Calculated properties

Crystal, Space group, Theory, Result
Mo3S2Se4TaTe2, "Cm, monoclinic", r2SCAN+D3(BJ), mean separation ⟨d⟩ between selenium and its 3 closest neighbors 2.546 angstrom; mean separation ⟨d⟩ between sulfur and its 3 closest neighbors 2.418 angstrom
Br6Cd2H6SSe, "P1, triclinic", rev-vdW-DF2, mean separation ⟨d⟩ between selenium and its 3 closest neighbors 1.536 angstrom
Ge3S2SeSnTe, "Cm, monoclinic", PBEsol, mean separation ⟨d⟩ between selenium and its 3 closest neighbors 2.665 angstrom; mean separation ⟨d⟩ between tellurium and its 3 closest neighbors 2.807 angstrom
Cr2Ga2SSe5, "Cm, monoclinic", r2SCAN+rVV10, mean separation ⟨d⟩ between selenium and its 3 closest neighbors 2.490 angstrom; mean separation ⟨d⟩ between sulfur and its 3 closest neighbors 2.365 angstrom
Ag2BaSSe3V, "P1, triclinic", PBEsol, mean separation ⟨d⟩ between selenium and its 3 closest neighbors 2.580 angstrom